| Crystal | Space group | Method | Magnetic moment [μB/atom] |
|---|---|---|---|
| AgTe3 | Im-3m | r²SCAN | 0.00 |